Computed values

A Zn atom (bonded to 3 O at 1.83 to 1.93 Å) in amorphous InGaZnO4 of low density (5.24 g/cm³) (defect-free, quenched sample 6) was studied in HSE06 on r²SCAN geometries (remark: such values missed their lab check; a learned potential made the glass), where its quadrupole coupling C_Q of ⁶⁷Zn equals 53.9 MHz.